We ran LAK on r2SCAN geometries on an O atom (bonded to 3 In and 1 Ga; 3.30 Å from the defect) at interstitial H (charge -1; as a hydroxyl; nearest metals Ga at 2.4 Å, In at 2.4 Å, Zn at 2.4 Å, In at 2.7 Å and Ga at 3.4 Å) in amorphous InGaZnO₄ cooled from the melt at 3 K/ps (remark: such values missed their lab check; a learned potential made the glass; metals trap two of the electrons, and in HSE06 such forms are almost never as stable as charge +1; includes a lasting rearrangement of the glass) and found that its ¹⁷O quadrupole coupling constant (C_Q) is 3.32 MHz.